crystal & symmetry & method & formation energy [eV per atom] \\
\hline
Fe$_4$Pd$_3$Pt$_2$ & C2/m, no. 12 & DFT-r2SCAN & -0.2 \\
PbYIO6 & P-31c & DFT-r2SCAN & -1.6 \\
Na$_3$Y$_3$PaSe$_8$ & R$\bar{3}$m, no. 166 & r²SCAN+rVV10 & -1.9 \\
Sc$_6$Ru$_5$Ge & Immm, no. 71 & DFT-r2SCAN & -0.7 \\
TlSr$_4$Al$_2$O$_9$ & I4/mmm, no. 139 & DFT-r2SCAN & -2.7 \\
Ca$_4$Ni$_3$Cu & Pmm2, no. 25 & DFT-r2SCAN & -0.1 \\
Ba$_2$InAsSe$_5$ & Cmc2$_1$, no. 36 & r²SCAN+rVV10 & -1.3 \\
Sc$_2$Mg$_3$Ag$_3$ & R3m, no. 160 & DFT-r2SCAN & -0.2 \\
PbSnS$_2$ & Pmc2$_1$, no. 26 & r²SCAN+rVV10 & -0.6 \\
La$_2$AgAu & P2$_1$/m, no. 11 & DFT-r2SCAN & -0.6 \\
Y$_3$ZnGa$_2$ & P$\bar{3}$m1, no. 164 & DFT-r2SCAN & -0.6 \\
Pu$_6$P$_5$Cl & C2/m, no. 12 & DFT-r2SCAN & -1.6 \\
La$_6$RuIrAu$_2$ & P2$_1$/c, no. 14 & DFT-r2SCAN & -0.6 \\
Ba$_2$CaSb$_2$ & P2$_1$/c, no. 14 & r²SCAN+rVV10 & -1.3 \\
Hf5Sn2C3 & R-3m & DFT-r2SCAN & -0.9 \\
CsMgAlF$_6$ & Imma, no. 74 & DFT-r2SCAN & -3.8 \\